{"compound": "monoclinic As2Na3O14Sb3", "space_group": "P21/c", "method": "r2SCAN", "calculated least direct gap with spin-orbit coupling [eV]": 2.74}
{"compound": "rhombohedral I6InLiSr2", "space_group": "R3", "method": "r²SCAN+rVV10", "calculated least direct gap with spin-orbit coupling [eV]": 3.30}
{"compound": "orthorhombic AcCuN4Zr2", "space_group": "Cmcm", "method": "r2SCAN", "calculated least direct gap with spin-orbit coupling [eV]": 0.36}
{"compound": "orthorhombic HfKNO", "space_group": "Pca21", "method": "r2SCAN", "calculated least direct gap with spin-orbit coupling [eV]": 3.56}
{"compound": "rhombohedral Br6InKTl2", "space_group": "R-3", "method": "r²SCAN+rVV10", "calculated least direct gap with spin-orbit coupling [eV]": 3.22}
{"compound": "Na2CdThS4", "space_group": "P2/m", "method": "r2SCAN", "calculated least direct gap with spin-orbit coupling [eV]": 2.63}
{"compound": "orthorhombic PPbRbS4", "space_group": "P212121", "method": "r²SCAN+rVV10", "calculated least direct gap with spin-orbit coupling [eV]": 2.43}
{"compound": "C14H10Br2HgN4S2", "space_group": "C2/c", "method": "r²SCAN+rVV10", "calculated least direct gap with spin-orbit coupling [eV]": 2.99}
{"compound": "rhombohedral F6PbSn", "space_group": "R-3", "method": "r2SCAN", "calculated least direct gap with spin-orbit coupling [eV]": 5.05}
{"compound": "K2TlInTe4", "space_group": "I-42m", "method": "r²SCAN+rVV10", "calculated least direct gap with spin-orbit coupling [eV]": 0.91}
{"compound": "monoclinic O4PSn", "space_group": "P21/c", "method": "r2SCAN", "calculated least direct gap with spin-orbit coupling [eV]": 4.10}
{"compound": "rhombohedral BrHIY", "space_group": "R3m", "method": "r²SCAN+rVV10", "calculated least direct gap with spin-orbit coupling [eV]": 3.51}
{"compound": "TlGeF5", "space_group": "C2/c", "method": "r2SCAN", "calculated least direct gap with spin-orbit coupling [eV]": 4.84}
{"compound": "triclinic C9H4Cl3IO", "space_group": "P-1", "method": "r²SCAN+rVV10", "calculated least direct gap with spin-orbit coupling [eV]": 3.60}
{"compound": "cubic Na10Sn12Yb", "space_group": "I-43m", "method": "r2SCAN", "calculated least direct gap with spin-orbit coupling [eV]": 0.28}
{"compound": "monoclinic ClF6Rb2Sb", "space_group": "C2/m", "method": "r2SCAN", "calculated least direct gap with spin-orbit coupling [eV]": 2.98}